First-principles data

| crystal | symmetry | system | theory | remark | E_form [eV] |
|---|---|---|---|---|---|
| Fe6GeSi | P4/mmm, tetragonal | neutral interstitial C atom (C_i), 32-atom cell, from the pure elements | LDA | doubtful: it includes the strain energy of another functional's geometry | -0.52 |
| intermetallic Ba4Ni | Fdd2, orthorhombic | neutral interstitial O atom (O_i), 30-atom cell, Ni-rich | optPBE-vdW | doubtful: it includes the strain energy of another functional's geometry | -4.16 |
| titanium zirconium molybdenum carbide (Ti2Zr2MoC5) | R3m, rhombohedral | neutral vacancy on the C sublattice (V_C) (site 5 of 5), 40-atom cell, from the pure elements | PET-OMAD-S (machine-learned potential) | - | -0.09 |
| intermetallic WCr4Al | F-43m, cubic | neutral interstitial He atom (He_i), 24-atom cell, from the pure elements | HSE06 | doubtful: it includes the strain energy of another functional's geometry | 5.13 |